## F6IrSc (space group R-3, no. 148)
DFT-HSE06 results
calculated least direct gap: 4.30 eV

## F4KMo (space group Cmcm, no. 63)
DFT-PBE results
calculated least direct gap: 1.63 eV